Simulation summary

When barium aluminum nitride (Ba3AlN3) in P21/c (temperature: 900, bands: hse06, carriers: holes, doping: 19) is calculated with AMSET without the carriers' screening of phonons (r2SCAN's bands fitted to HSE06's, with spin-orbit coupling), the p-type carrier mobility at 900 K computed with AMSET is 1 cm2/V·s, the hole mobility μh at 900 K along the second-highest-mobility axis (AMSET) is 1 cm2/V·s, the Fröhlich scattering fraction for holes in the impurity-free crystal at 900 K is 97 %, the hole POP scattering rate at 900 K (undoped crystal) is 713.3 per ps, the hole mobility at p = 10¹⁹ cm⁻³ and 900 K (AMSET) is 1 cm2/V·s and the electrical conductivity σ computed with AMSET for 10¹⁹ cm⁻³ hole doping at 900 K is 1 S/cm. When C49 titanium disilicide (151) in Cmcm is calculated with r2SCAN meta-GGA, the electron work function is 4.38 eV. As measured, TiSi2 (Fddd) has a work function of 4 eV. We ran r2SCAN+rVV10 on platinum indium arsenide (Pt2InAs) in P-6m2 and found that its ΔHf is -0.42 eV/atom. We ran r2SCAN+D4 on Y2GeI2 in R-3m (temperature: 300) and found that its κL along the highest-κ direction at 300 K (r2SCAN, BTE) is 6.89 W/m·K, its directionally averaged lattice thermal conductivity κl at 300 K for a monoisotopic composition (Peierls–Boltzmann equation, r2SCAN) is 4.86 W/m·K, its four-phonon scattering fraction for heat-carrying modes at 300 K from the Boltzmann transport equation with r2SCAN is 7.0 %, its phonon MFP at 50% of cumulative κL at 300 K from the Boltzmann transport equation with r2SCAN is 47.3 nm, its lattice thermal conductivity along the a axis at 300 K from the Boltzmann transport equation with r2SCAN is 6.89 W/m·K and its b-axis lattice thermal conductivity at 300 K from the Boltzmann transport equation with r2SCAN is 6.89 W/m·K. We ran r2SCAN meta-GGA on ordered Mg0.5Zn0.5Te (320) in Pna21 and found that its E_surf is 0.31 J m-2. When Sc5As3Te2 in R-3m (spin-orbit: if heavy) is calculated with the Boltzmann equation for a metal (on r2SCAN's electron-phonon coupling, with PBEsol's spin-orbit correction), the phonon-limited electrical resistivity at 300 K (r2SCAN, including any spin-orbit correction) is 23.50 μΩ cm, the electron-phonon resistivity at 300 K along the direction of highest conductivity is 16.02 μΩ cm, the resistivity anisotropy ρ_max/ρ_min is 22.01, the electronic mean free path ℓ at T = 300 K from r²SCAN, with any spin–orbit coupling correction included is 10.4 nm, the electron transport relaxation time τtr at 300 K (Drude model, r2SCAN, incl. any SOC correction) is 22.3 fs and the r2SCAN resistivity of a square wire of width 8 nm at 300 K, including any spin-orbit correction is 28.7 μΩ cm. When sulvanite-type copper tantalum telluride (100) is calculated with r2SCAN meta-GGA, the E_vac − E_VBM is 4.53 eV. When KTlIn2TeSe3 in P21 (temperature: 600, bands: hse06, carriers: electrons, doping: 19) is calculated with phonons at Γ and the response to a field (r2SCAN+rVV10), the static dielectric constant used in AMSET is 18.4 and the effective energy of the polar optical phonons is 11 meV. We ran r2SCAN meta-GGA on SnSb4As3 in Pm and found that its shear modulus G is 21 GPa and its Young's modulus E is 52 GPa. When cesium lithium tantalum oxide (Cs2LiTaO4) in Cmc21 (temperature: 300) is calculated with Boltzmann equation in r2SCAN, the mean phonon Γ/ω at 300 K (r2SCAN BTE) is 15.10 %. We ran r2SCAN meta-GGA on K3Ba4AgZr4Nb4O24 in P-43m and found that its ΔHf is -3.11 eV/atom. When MnBe intermetallic in Pm-3m (double counting: fixed, bands: r2scan, kelvin: 600, wavelength: 5000) is calculated with r2SCAN+DMFT at 600 K with a fixed double counting, the band gap in the paramagnetic state (DMFT optics) is 0.0 eV, the DMFT reflectance at 5000 nm is 86 %, the α_DMFT(λ = 5000 nm) is 32.2 per μm, the ratio of DMFT to DFT optical spectral weight up to 0.5 eV is 35 %, the DMFT solar absorptance of a flat metal surface is 39 % and the visible light transmittance of a 10 nm metal film (DMFT) is 24 %. We ran Meep, on r2SCAN+rVV10 with the gap of HSE06 on PdSb4O6 in Fd-3m and found that its wire-grid extinction ratio (ER) at λ = 248 nm is 22.6 dB and its WGP transmittance at 248 nm is 46 %. We ran Boltzmann equation in r2SCAN+rVV10 on potassium copper vanadium oxide (K2CuV2O7) in P-421m (temperature: 300) and found that its mean phonon Γ/ω at 300 K (r2SCAN BTE) is 14.95 %. We ran r2SCAN+rVV10 on the (101) facet of strontium arsenide (Sr3As4) in Fdd2 and found that its E_surf is 0.70 J m-2. We ran r2SCAN+rVV10 on K4AgTe3 in I4/mcm and found that its magnetic moment per atom is 0.00 μ_B/atom.